Calculated properties

amorphous InGaZnO4 of low density (5.53 g/cm³), O atom (bonded to 1 In and 2 Ga; 3.08 Å from the defect) at interstitial H (charge -1; as H on metal; nearest metals Zn at 1.7 Å, In at 1.9 Å, Zn at 3.0 Å, Ga at 3.3 Å and Ga at 3.5 Å) / HSE06 on r2SCAN geometries (remark: such values missed their lab check; a learned potential made the glass; usually not the lowest form at this charge) / quadrupole coupling C_Q of ¹⁷O: -4.84 MHz
bare W(110) surface, MoOCl4 adsorbed on a full inhibitor layer of bis(dimethylamino)dimethylsilane (bound by SiMe2(NMe2)2 → SiC4H12N* + C2H6N*; 1.3 per nm²), less one molecule per cell,, 1.48 nm² supercell, gas pressure 10 Pa / transition-state theory on rev-vdW-DF2//r2SCAN+rVV10 (remark: not checked against measurements; its electronic state is in doubt; with estimated vibrations) / log10 of the equilibrium fractional coverage by the intact molecule, ignoring reactions (400 °C): 0.0
stack of α-In2Se3-type In2S3 (fourfold side down), α-In2Se3-type In2S3 (fourfold side up) and α-In2Se3-type In2S3 (fourfold side up) (bottom to top) in AbBcA BaCcB CbAaC stacking, site order: bottom to top, uppercase = anion / optB86b-vdW (remark: not checked against measurements; rough, as the gap is nearly or fully closed) / interlayer binding energy (per interface): 19.70 meV/Å² / electrostatic potential step (vacuum above minus below): 1044.4 mV / out-of-plane 2D polarization (positive upward): 9.247 pC/m
anatase titanium dioxide in I4₁/amd, interstitial palladium atom / r2SCAN with HSE06 band edges (remark: a further charge may be stable; a lower state may be missing) / highest stable charge: 4 e / lowest stable charge: 0.00 e